SnGeTeSe [Pm]
functional: DFT-LDA
remark: doubtful: the gap is so narrow that the bands may be inverted
directionally averaged hole effective mass (harmonic mean): 0.234 m0

orthorhombic CsO [Immm, #71]
functional: GGA-PBEsol
directionally averaged hole effective mass (harmonic mean): 1.509 m0

orthorhombic ordered PbHf0.5Ti0.5N2 [Pmc2_1, #26], (2,2) superlattice
functional: GGA-PBE
directionally averaged hole effective mass (harmonic mean): 0.606 m0

orthorhombic ordered Ta0.5Nb0.5N [Imm2, #44], (1,1) superlattice
functional: SCAN
directionally averaged hole effective mass (harmonic mean): 0.179 m0

trigonal ordered ZnSe0.5S0.5 [P3m1, #156], (4,4) superlattice
functional: DFT-LDA
directionally averaged hole effective mass (harmonic mean): 0.338 m0

MgLaScO4 [P4/nmm], 2 + 2 superlattice
functional: GGA-PBEsol
directionally averaged hole effective mass (harmonic mean): 1.971 m0

In3AlAs4 [Amm2]
functional: r2SCAN+D4
directionally averaged hole effective mass (harmonic mean): 0.068 m0

trigonal ordered Sc0.5In0.5N [P3m1, #156], (2,2) superlattice
functional: GGA-PBE
directionally averaged hole effective mass (harmonic mean): 0.573 m0